Computed values

Within r2SCAN, Mn at the Σ11 (113)[1-10] symmetric tilt grain boundary in fcc Ir (one solute atom per 0.86 nm²) (remark: not checked against measurements) is found to have a free-surface segregation energy from a substitutional site in bulk Ir (negative if bound) (solute left where the cleavage finds it) of -0.42 eV.